DFT results

aqueous conversion of [Ca(C2H4NO2)(H2O)5]⁺ (pentagonal bipyramidal, singlet, ligand bound by 2 carboxyl O) to [Ca(C2H4NO2)(H2O)5]⁺ (pentagonal bipyramidal, singlet, ligand bound by 1 amine N and 1 carboxyl O), ligand, in any protonation state: glycinate
functional: PBE0-D3(BJ)/SMD//B3LYP-D4 with no outer waters
remark: not checked against measurements
ΔG°(25 °C): -3.4 kJ/mol

aqueous conversion of [Cu(NH3)(H2O)4]²⁺ (square pyramidal, doublet) to [Cu(NH3)(H2O)3]²⁺ (square planar, doublet), balanced by liquid water
functional: ωB97M-V/SMD//B3LYP-D4 with no outer waters
remark: not checked against measurements
ΔG°(25 °C): 16.9 kJ/mol

aqueous conversion of [TeO(OH)2(H2O)] (seesaw, singlet) to [TeO(OH)2] (trigonal pyramidal, singlet), balanced by liquid water
functional: LC-ωPBE-D3(BJ)/SMD//B3LYP-D4 with no outer waters
remark: not checked against measurements
ΔG°(25 °C): -8.9 kJ/mol

the aqueous conversion of [YF2(OH)(H2O)4] (capped octahedral, singlet) to [YF2(OH)(H2O)3] (octahedral, singlet), balanced by liquid water
functional: PBE0-D3(BJ)/SMD//B3LYP-D4 with no outer waters
remark: not checked against measurements
ΔG°(25 °C): -15.9 kJ/mol

aqueous conversion of [Cd(C6H5N3)(H2O)5]²⁺ (octahedral, singlet, ligand bound by 1 ring N, protonated at ring N) to [Cd(C6H5N3)(H2O)6]²⁺ (pentagonal bipyramidal, singlet, ligand bound by 1 ring N, protonated at ring N), balanced by liquid water; ligand, in any protonation state: benzotriazole
functional: ωB97M-V/SMD//B3LYP-D4 with no outer waters
remark: not checked against measurements
ΔG°(25 °C): 14.8 kJ/mol

aqueous conversion of [Y(C4H4O6)(H2O)5]⁺ (dodecahedral, singlet, ligand bound by 1 alcohol OH and 2 carboxyl O, protonated at alcohol O and coordinated alcohol O) to [Y(C4H4O6)(H2O)6]⁺ (dodecahedral, singlet, ligand bound by 1 alcohol OH and 1 carboxyl O, protonated at alcohol O and coordinated alcohol O), balanced by liquid water; ligand, in any protonation state: L-tartrate
functional: LC-ωPBE-D3(BJ)/SMD//B3LYP-D4 with no outer waters
remark: not checked against measurements
ΔG°(25 °C): 30.8 kJ/mol

aqueous conversion of [MoO2(C2H3O3)(OH)(H2O)] (distorted octahedral, singlet, ligand bound by 1 alcohol OH and 1 carboxyl O, protonated at coordinated alcohol O) to [MoO2(C2H2O3)(H2O)2] (octahedral, singlet, ligand bound by 1 alcohol O and 1 carboxyl O), balanced by liquid water; ligand, in any protonation state: glycolate
functional: ωB97M-V/SMD//B3LYP-D4 with no outer waters
remark: not checked against measurements
ΔG°(25 °C): 9.2 kJ/mol

aqueous conversion of [SiO2F2]²⁻ (tetrahedral, singlet) to [SiOF2(OH)2]²⁻ (trigonal bipyramidal, singlet), balanced by liquid water
functional: PBE0-D3(BJ)/SMD//B3LYP-D4 with no outer waters
remark: not checked against measurements
ΔG°(25 °C): 15.9 kJ/mol

the aqueous conversion of [AsCl3] (trigonal pyramidal, singlet) to [AsCl3(H2O)] (seesaw, singlet), balanced by liquid water
functional: LC-ωPBE-D3(BJ)/SMD//B3LYP-D4 with no outer waters
remark: not checked against measurements
ΔG°(25 °C): 14.0 kJ/mol

aqueous conversion of [Ga(C2H4NO2)(H2O)4]²⁺ (octahedral, singlet, ligand bound by 1 amine N and 1 carboxyl O) to [Ga(C2H5NO2)(OH)(H2O)3]²⁺ (octahedral, singlet, ligand bound by 1 amine N and 1 carboxyl O, protonated at carboxyl O), balanced by liquid water; ligand, in any protonation state: glycinate
functional: PBE0-D3(BJ)/SMD//B3LYP-D4 with no outer waters
remark: not checked against measurements
ΔG°(25 °C): 22.6 kJ/mol

aqueous conversion of [Cu(HO2)(OH)(H2O)3] (square pyramidal, doublet, ligand bound by 1 O, protonated at O) to [Cu(O2)(H2O)] (linear, doublet, ligand bound by 1 O), balanced by liquid water; ligand, in any protonation state: peroxide
functional: ωB97M-V/SMD//B3LYP-D4 with no outer waters
remark: not checked against measurements
ΔG°(25 °C): 1.7 kJ/mol

the aqueous conversion of [Hf(C2H3O2)2(OH)2(H2O)2] (pentagonal bipyramidal, singlet, ligand bound by 3 carboxyl O) to [Hf(C2H3O2)2(OH)2(H2O)2] (octahedral, singlet, ligand bound by 2 carboxyl O), ligand, in any protonation state: acetate
functional: ωB97M-V/SMD//B3LYP-D4 with no outer waters
remark: not checked against measurements
ΔG°(25 °C): -0.2 kJ/mol

aqueous conversion of [Zn(NO3)(OH)(H2O)3] (distorted octahedral, singlet, ligand bound by 2 O) to [Zn(NO3)(OH)(H2O)4] (octahedral, singlet, ligand bound by 1 O), balanced by liquid water; ligand, in any protonation state: nitrate
functional: r2SCAN-D4/SMD//B3LYP-D4 with no outer waters
remark: not checked against measurements
ΔG°(25 °C): 6.3 kJ/mol

the aqueous conversion of [Ru(C6H5O7)(OH)(H2O)2]⁻ (octahedral, doublet, ligand bound by 1 alcohol O and 2 carboxyl O, protonated at carboxyl O) to [Ru(C6H5O7)(OH)(H2O)2]⁻ (octahedral, doublet, ligand bound by 1 alcohol OH and 2 carboxyl O, protonated at coordinated alcohol O), ligand, in any protonation state: citrate
functional: ωB97M-V/SMD//B3LYP-D4 with 12 explicit outer waters and a learned potential's vibrations
remark: not checked against measurements; unsure by about 10 kJ/mol
ΔG°(25 °C): 5.0 kJ/mol

aqueous conversion of [Cu(C5H8NO2)(H2O)] (T-shaped, singlet, ligand bound by 1 amine N and 1 carboxyl O) to [Cu(C5H8NO2)(H2O)2] (T-shaped, singlet, ligand bound by 1 amine N), balanced by liquid water; ligand, in any protonation state: L-prolinate
functional: ωB97M-V/SMD//B3LYP-D4 with 12 explicit outer waters and a learned potential's vibrations
remark: not checked against measurements; unsure by about 10 kJ/mol
ΔG°(25 °C): 13.0 kJ/mol

aqueous conversion of [Cu(N2H4)(H2O)5]²⁺ (octahedral, doublet, ligand bound by 1 amine N) to [Cu(N2H4)(H2O)4]²⁺ (square pyramidal, doublet, ligand bound by 1 amine N), balanced by liquid water; ligand, in any protonation state: hydrazine
functional: LC-ωPBE-D3(BJ)/SMD//B3LYP-D4 with no outer waters
remark: not checked against measurements
ΔG°(25 °C): -2.6 kJ/mol